DFT results

* triclinic MnOs2O8 (P-1): r²SCAN + SOC MCA constant 1.25 MJ/m³, E_MAE 1.1 meV per magnetic atom